Computed values

Formula  Space group  Case  Method  Remark  Result
ZrTi4N5  I4/m  +1% biaxial strain in the (001) plane  MACE-MPA-0 (machine-learned potential)  -  elastic strain energy 3.300 meV atom⁻¹; average in-plane stress (tensile positive) 5.055 GPa
orthorhombic Mg₂Cd intermetallic  Cmcm  +2.4% uniaxial strain along [010]  MACE-MPA-0 (machine-learned potential)  -  elastic strain energy 1.620 meV atom⁻¹; uniaxial stress (tension positive) 0.969 GPa
tetragonal GeSi₂  I4̄m2  +1% biaxial strain in the (001) plane, other dimensions held  Tersoff (force field)  -  elastic strain energy 2.629 meV atom⁻¹; average in-plane stress (tensile positive) 1.978 GPa
tetragonal Hg₂STe  P4̄m2  +1% biaxial strain in the (001) plane  r2SCAN meta-GGA  -  elastic strain energy 0.743 meV atom⁻¹; average in-plane stress (tensile positive) 0.387 GPa
β-Ge3N4  P63/m  +1% biaxial strain in the (0001) plane, other dimensions held  SevenNet-0 (machine-learned potential)  -  elastic strain energy 2.932 meV atom⁻¹; average in-plane stress (tensile positive) 3.621 GPa
trigonal CdHgSeTe  P3m1  -1.5% uniaxial strain along [0001]  GGA-PBE  -  elastic strain energy 1.232 meV atom⁻¹; uniaxial stress (tension positive) -0.781 GPa
tetragonal sodium magnesium antimonide (NaMgSb)  P4/nmm  -1.2% biaxial strain in the (001) plane  MS2  -  elastic strain energy 2.326 meV atom⁻¹; average in-plane stress (tensile positive) -0.869 GPa
monoclinic gallium aluminum oxide (GaAlO₃)  Cm  -1% biaxial strain in the (001) plane  PET-OMAD-S+D3(BJ) (machine-learned potential)  -  elastic strain energy 2.027 meV atom⁻¹; average in-plane stress (tensile positive) -3.302 GPa
RuIr3Ni2Si3  P3m1  -3% uniaxial strain along [0001], other dimensions held  PET-OMAD-S (machine-learned potential)  -  elastic strain energy 10.38 meV atom⁻¹; uniaxial stress (tension positive) -7.924 GPa
orthorhombic GeSiO₄  Cmmm  -2% biaxial strain in the (100) plane  PET-MAD-S 1.6+D3(BJ) (machine-learned potential)  -  elastic strain energy 15.80 meV atom⁻¹; average in-plane stress (tensile positive) -15.63 GPa
SnBiSbTe₄  -  ultrathin sheet, +3% uniaxial strain in its plane, at right angles to a shortest lattice vector, other dimensions held  PET-OMat-S (machine-learned potential)  -  elastic strain energy 3.837 meV atom⁻¹; in-plane uniaxial stress (+ tensile, − compressive) 1.688 N/m
rhombohedral NaYAsBr  R3m  -1% biaxial strain in the (0001) plane  DFT-LDA  -  elastic strain energy 1.378 meV atom⁻¹; average in-plane stress (tensile positive) -0.883 GPa
tetragonal lead hafnium titanium oxide (Pb₂HfTiO₆)  I4/m  +0.8% biaxial strain in the (001) plane  PET-MAD-S 1.6+D3(BJ) (machine-learned potential)  -  elastic strain energy 1.501 meV atom⁻¹; average in-plane stress (tensile positive) 2.297 GPa
γ-KNO₃  -  +1% uniaxial strain along [1-100]  DFT-LDA  doubtful: it relaxed to a cell whose proportions differ from the given one's by over 8%  elastic strain energy 0.160 meV atom⁻¹; uniaxial stress (tension positive) 0.354 GPa
trigonal gallium aluminum nitride (Ga₂AlN₃)  P3m1  +2.4% uniaxial strain along [11-20]  PET-MAD-S 1.6+D3(BJ) (machine-learned potential)  -  elastic strain energy 5.809 meV atom⁻¹; uniaxial stress (tension positive) 7.049 GPa
high-temperature clinoenstatite (MgSiO3)  C2/c  -2% uniaxial strain along [010]  rigid-ion Morse (force field)  -  elastic strain energy 1.205 meV atom⁻¹; uniaxial stress (tension positive) -1.711 GPa